We ran G0W0@ωB97X-D3(BJ)//ωB97X-D3(BJ) on gaseous AlMe2(NC4H8) (name: dimethyl(pyrrolidino)aluminium) (remark: not checked against measurements) and found that its IE of occupied level 8, numbered from the top with degenerate levels merged is 13.6 eV, its IE of occupied level 9, numbered from the top with degenerate levels merged is 13.8 eV, its IE of occupied level 10, numbered from the top with degenerate levels merged is 14.0 eV, its IE of occupied level 11, numbered from the top with degenerate levels merged is 14.8 eV, its IE of occupied level 12, numbered from the top with degenerate levels merged is 16.0 eV and its IE of occupied level 13, numbered from the top with degenerate levels merged is 16.6 eV.
We ran G0W0@ωB97X-D3(BJ)//ωB97X-D3(BJ) on gaseous InMe3(OMe2) (name: (dimethyl ether)trimethylindium) (remark: not checked against measurements) and found that its IE of occupied level 8, numbered from the top with degenerate levels merged is 17.1 eV, its IE of occupied level 9, numbered from the top with degenerate levels merged is 17.2 eV, its IE of occupied level 10, numbered from the top with degenerate levels merged is 20.8 eV, its IE of occupied level 11, numbered from the top with degenerate levels merged is 21.2 eV, its IE of occupied level 12, numbered from the top with degenerate levels merged is 22.0 eV and its IE of occupied level 13, numbered from the top with degenerate levels merged is 22.9 eV.
When gaseous Ga(tBu)3 (name: tris(tert-butyl)gallium) is calculated with G0W0@ωB97X-D3(BJ)//ωB97X-D3(BJ) (remark: not checked against measurements), the IE of occupied level 8, numbered from the top with degenerate levels merged is 14.6 eV, the IE of occupied level 9, numbered from the top with degenerate levels merged is 15.0 eV, the IE of occupied level 10, numbered from the top with degenerate levels merged is 15.3 eV, the IE of occupied level 11, numbered from the top with degenerate levels merged is 16.2 eV, the IE of occupied level 12, numbered from the top with degenerate levels merged is 17.7 eV and the IE of occupied level 13, numbered from the top with degenerate levels merged is 18.1 eV.
We ran G0W0@ωB97X-D3(BJ)//ωB97X-D3(BJ) on gaseous [ZnF2]2 (name: zinc difluoride dimer) (remark: not checked against measurements) and found that its IE of occupied level 8, numbered from the top with degenerate levels merged is 16.0 eV, its IE of occupied level 9, numbered from the top with degenerate levels merged is 16.9 eV, its IE of occupied level 10, numbered from the top with degenerate levels merged is 19.2 eV, its IE of occupied level 11, numbered from the top with degenerate levels merged is 19.2 eV, its IE of occupied level 12, numbered from the top with degenerate levels merged is 19.5 eV and its IE of occupied level 13, numbered from the top with degenerate levels merged is 19.8 eV.
We ran G0W0@ωB97X-D3(BJ)//ωB97X-D3(BJ) on gaseous In(C5Me5) (name: (pentamethylcyclopentadienyl)indium) (remark: not checked against measurements) and found that its IE of occupied level 8, numbered from the top with degenerate levels merged is 14.4 eV, its IE of occupied level 9, numbered from the top with degenerate levels merged is 14.5 eV, its IE of occupied level 10, numbered from the top with degenerate levels merged is 15.1 eV, its IE of occupied level 11, numbered from the top with degenerate levels merged is 15.1 eV, its IE of occupied level 12, numbered from the top with degenerate levels merged is 16.6 eV and its IE of occupied level 13, numbered from the top with degenerate levels merged is 19.6 eV.